crystal  space group  system  method  remark  hole mass (harmonic mean over directions) [m_e]
cubic BaF2  Fm-3m  ε_[110] = +1.5%, uniaxial  GGA-PBE  doubtful  4.211